DFT results

Formula & Space group & System & Method & Remark & Result \\
\hline
neutral Sc atom interacting with a neutral Mn atom in vacuum & - & lowest-energy electronic solution found, classical scattering integral over the repulsive part of the pair potential, energy as E$_{CM}$ & scalar-relativistic MP2 & not checked against measurements; less sure, as one determinant describes the pair poorly; far from CCSD(T), as second order isn't enough & σ$_{m}$ at 100 eV 2.86 Å²; σ$_{m}$ at 300 eV 1.79 Å²; σ$_{m}$ at 1000 eV 0.981 Å²; σ$_{m}$ at 3000 eV 0.477 Å² \\
Si(100)(2×1) with two Cl atoms per dimer (one on each Si) & - & etch step (*Si)2(*SiCl)Si• + ClF3(g) → (*Si)2(*SiCl)SiF + ClF2(g) (the dangling bond taking F from ClF3), A$_{cell}$ = 1.18 nm² & r2SCAN+rVV10 & not checked against measurements; other bonds change too & reaction energy before product desorption (relative to isolated reactants) -6.10 eV \\
Si(001)-(2×1):H with one C atom in the nearest like top-layer position not directly bonded to the reaction site, which is itself not part of the H coverage & - & reaction Ge2H6(g) → GeH3* + GeH3* (dissociative adsorption) at the two atoms of one dimer (bare Si and bare Si), in-plane supercell area 2.36 nm² & r2SCAN+rVV10 & not checked against measurements & E$_{ads}$ of the unreacted molecule (negative = bound) -0.47 eV; energy change from the separated reactants to the product, at the best site located -2.66 eV \\
wurtzite AlN & P63mc & Sn migration by the vacancy mechanism, path: the lowest for long-range travel within one plane, on Al's site, paired with a vacancy of Al, charge -2 & PBEsol & a rival form or path lies close; not checked against measurements & lowest principal value of the migration dipole tensor, P$_{saddle}$ − ⟨P$_{ground}$⟩ with the ground state averaged over its orientations (positive when it dilates the lattice) -10.9 eV; second-largest eigenvalue of the migration dipole tensor P$_{sad}$ − ⟨P$_{gs}$⟩, ground state averaged over its orientations, positive sign for dilation 1.5 eV; max. principal value of the migration dipole tensor, transition state minus orientational average of the ground state (> 0 for expansion) 8.1 eV \\